DFT results

Pd4PtAg4 in I4/mmm was studied in PBEsol, where its N(E) within ~0.2 eV of EF equals 0.526 states/eV per atom.

ScNb2Al4 in I4/mmm was studied in HSE06, where its average volume per atom equals 17.7 Å³ per atom.

Within PBEsol, BiInNa2S4 in P2/m is found to have a speed of sound (shear waves, polycrystal) of 2.435 km/s and a ΘD (elastic) of 286.5 K.

Within r2SCAN, Cu2InSc in Fm-3m (at the lattice parameters of GdCu2In) is found to have a min. optical phonon freq. at Γ (imag. as negative) of 78.19 cm⁻¹.

cadmium metagermanate ilmenite was studied in r2SCAN+D3(BJ)-ATM, where its min. optical phonon freq. at Γ (imag. as negative) equals 115.2 cm⁻¹, its mean high-frequency relative permittivity equals 4.181, its static refractive index n(0) averaged over directions equals 2.045 and its signed birefringence (nε − nω) equals 0.007.

Mg2RuPtCu4 in I4/mmm was studied in r2SCAN, where its N(E) within ~0.2 eV of EF equals 0.310 states/eV per atom, its spin polarization near the Fermi level equals -9.97 % and its maximum spin magnetic moment on a single atom equals 0.983 μ_B.

GeLa2Ru2Si in P4mm was studied in PBEsol, where its min. optical phonon freq. at Γ (imag. as negative) equals 95.84 cm⁻¹.

Within LDA, IrRh3Sb4Ti4 in P-43m (remark: doubtful: it includes the strain energy of another functional's geometry) is found to have a formation energy referenced to the F-43m phases of TiRhSb and TiIrSb of -1.592 meV per atom.